CoCp(CO)2 adsorbed on bare monoclinic HfO2(001) (molecular adsorbate, areal density 0.95 nm⁻²) was studied in r2SCAN+rVV10 (remark: the surface is metastable, as it has a lower form; a bond of the surface opens), where its shortest bond from adsorbate Co to surface Hf equals 2.91 Å, its shortest bond from adsorbate O to surface Hf equals 2.06 Å, its shortest bond from adsorbate C to surface O equals 1.34 Å, its largest change in C-O bond length on adsorption equals 0.164 Å, its largest change in Co-C bond length on adsorption equals 0.132 Å and its largest change in C-C bond length on adsorption equals -0.023 Å.